Computed values

Calculations on AlPt2Mn(110) (space group #123) (16.1 Å thick) with HSE06 (remark: not the ground state) yield a WF of 4.67 eV.